[mBEEF] chromium iron rhodium germanide (CrFeRhGe) [F-43m]: density of states within about 0.2 eV of the Fermi energy = 0.672 states/eV per atom, mean Fermi velocity ⟨vF⟩ = 1.928 10⁵ m/s, spin polarisation in the vicinity of the Fermi level = 84.87 %, maximum site-projected spin moment = 2.418 μB
[DFT (r2SCAN)] cubic Laves phase Co2Sc, FM ordering: net spin moment = 0.65 Bohr magnetons per atom